DFT results

adsorbate-free Ru (0001) facet, surface Ru atom (bonded to 9 Ru, and to Si of the adsorbate; level with the adsorbate-free surface's top heavy atom; one of 2 alike) beside reacted SiI4 (split into Si (on Ru) and 4 × I (on Ru)), coverage 0.99 per nm² by r2SCAN ΔSCF on r2SCAN+rVV10 geometries (remark: its lab check passed, but had no case like this; other products may be lower) -> EB(Ru 3d5/2) (EF = 0, calibrated to one experimental line) 279.53 eV, Ru 3d5/2 core-level shift with respect to the substrate line -0.47 eV, Ru 3d5/2 initial-state shift vs. the substrate line -0.45 eV, final-state (screening) contribution to the Ru 3d5/2 binding energy shift from the substrate line -0.02 eV